| crystal | system | functional | remark | isotropic hf interaction constant a of ⁶⁹Ga [MHz] | dipolar hyperfine coupling T(⁶⁹Ga) (A∥ = A_iso + 2T) [MHz] |
|---|---|---|---|---|---|
| alpha-gallium nitride | complex of a phosphorus substitutional on nitrogen and an iron substitutional on gallium, charge +1, spin 2, about C3v symmetry, nucleus: Ga with 3 N at 1.92 to 1.93 Å and 1 P at 2.26 Å, 3.71 Å from the atom with the most spin, mean of 3 alike | r2SCAN on HSE06 geometries | may be spin-contaminated; the isotropic part lacks core polarization; in a test radical the isotropic part was over 25% off the all-electron value | 7.70 | 1.85 |